{"compound": "reactant complex of the gas-phase abstraction Co(tmeda)Cl2 + Cl → Co(CH3N(CH2)CH2CH2N(CH3)CH3)Cl2 + HCl", "system": "triplet; tmeda: tetramethylethylenediamine", "method": "PBE0-D3(BJ)//ωB97X-D3(BJ)", "remark": "not checked against measurements", "H_rel (298 K, separated reactants as zero) [kJ mol⁻¹]": -105.7}
{"compound": "reaction intermediate of IrHF5 + BH3 → IrH2F4 + BH2F (ligand exchange, gas phase)", "system": "quartet, whose only reacting bonds are the old B-H and the new B-F", "method": "PBE0-D3(BJ)//ωB97X-D3(BJ)", "remark": "not checked against measurements; strong spin-orbit coupling is left out", "H_rel (298 K, separated reactants as zero) [kJ mol⁻¹]": -180.9}
{"compound": "complex between the products YCl2I and HCl of the gas-phase YCl3 + HI protolysis", "system": "total electron spin 0", "method": "ωB97M-V//ωB97X-D3(BJ)", "remark": "not checked against measurements", "H_rel (298 K, separated reactants as zero) [kJ mol⁻¹]": -51.1}
{"compound": "initial complex formed between W(NH2)2Cl4 and NH3 in the gas phase before protolytic cleavage to W(NH2)3Cl3 and HCl", "system": "total electron spin 0", "method": "r²SCAN-D4//ωB97X-D3(BJ)", "remark": "not checked against measurements", "H_rel (298 K, separated reactants as zero) [kJ mol⁻¹]": -49.3}
{"compound": "reactant complex of the gas-phase silylation WH2Cp2 + Si2Cl6 → WH(SiCl3)Cp2 + SiHCl3", "system": "total electron spin 0", "method": "r²SCAN-D4//ωB97X-D3(BJ)", "remark": "not checked against measurements", "H_rel (298 K, separated reactants as zero) [kJ mol⁻¹]": -13.6}
{"compound": "entrance-channel complex of the gas-phase protolysis reaction Ni(acac)2 + (CH3)3CNH2 = Ni((CH3)3CNH)(acac) + Hacac", "system": "triplet; Hacac: acetylacetone (enol), acac: acetylacetonate", "method": "ωB97M-V//ωB97X-D3(BJ) (ωB97X-V for some structures)", "remark": "not checked against measurements; a ground state's spin is unsure", "H_rel (298 K, separated reactants as zero) [kJ mol⁻¹]": -97.2}